Computed values

According to r²SCAN, SrGa2O4 (P21) has a magnetization M of 0.00 μ_B/atom.
At the r²SCAN+rVV10 level, AuCsTe (Pmma, No. 51) shows a ΔH_f of -0.79 eV/atom.
At the r²SCAN+rVV10 level, KAsSe2 (Ama2) shows a D_calc of 3.38 g/cc, an E_hull (compound itself excluded from the hull) of 36 meV/atom and an E_coh of 3.02 eV/atom.
At the a learned potential, which relaxed it where DFT didn't level, OsSi2Te2 (P21/c, No. 14) shows a MLIP equilibrium volume V_0 of 20.68 A^3/atom, a formation energy E_f from a purely MLIP-based relaxation of 0.079 eV/atom and an energy above hull after MLIP-only relaxation of 325 meV/atom.